Computed values

Calculations on BaPt4Si4 [I4/m] with PBEsol yield a DOS within ~0.2 eV of E_F of 0.286 states/eV per atom, a G_H of 50.72 GPa, a VRH Young's modulus of 135.5 GPa, an elastic stiffness constant C11 of 189.7 GPa, an elastic stiffness constant C12 of 110.9 GPa and an elastic stiffness constant C13 of 86.00 GPa. Calculations on the (110) face of Heusler ScCu2Al (4.3 Å film) with rVV10 yield a work function φ of 3.9 eV. Calculations on a 2D slab of Cr2PdTe6 [P-31m] (1 layer) with r2SCAN+rVV10 yield a net magnetic moment μ of 0.6 μB per atom. With rMS-RPBEl, we obtain for the (100) surface of Mg7In2Ga2 [C2/m] (6.8 Å film) a work function φ of 3.7 eV.